First-principles data

Formula & Space group & System & Theory & Remark & Result \\
\hline
Br2 Cd1 F1 Tl1 & #11 & - & LDA & - & E_f -1.51 eV per atom \\
MnGe2 & I4/mcm & (100) surface, 11.7 Å film & optB86b-vdW & - & electronic density of states near the Fermi level (within about 0.2 eV) 0.695 states/eV per atom; spin polarisation in the vicinity of the Fermi level -10.91 %; largest on-site spin moment 3.018 Bohr magnetons \\
Bi1 Cl6 Cs1 Pb1 & #149 & neutral cesium self-interstitial, 27-atom cell, from the pure elements & LDA & doubtful: it includes the strain energy of another functional's geometry & E_form -1.18 eV \\
Ge3 Pd1 Pt7 Si5 & #6 & neutral vacant silicon site (site 4 of 5), 32-atom cell, from the pure elements & PBEsol & - & E_form 1.39 eV \\
La6 Rh1 Sn2 & #189 & - & PET-OMat-S (machine-learned potential) & doubtful: it relaxed to a cell whose proportions differ from the given one's by over 8% & VRH shear modulus G 13.38 GPa; Hill Young's modulus EH 36.47 GPa; C11 65.01 GPa; C12 30.81 GPa; C13 40.11 GPa; C33 47.89 GPa \\
Rh3 W1 & #194 & gallium on the tungsten site, 8.33% Ga & r2SCAN+SOC & - & electronic density of states near the Fermi level (within about 0.4 eV) 0.670 states/eV per atom \\
Na5H4F & C2/m & (100) surface, 9.7 Å film & MS-B86bl & - & E_vac − E_CBM 1.56 eV \\
Ag2 Cd1 S4 Si1 & #121 & - & PET-MAD-S 1.6 (machine-learned potential) & - & E_f -0.58 eV per atom \\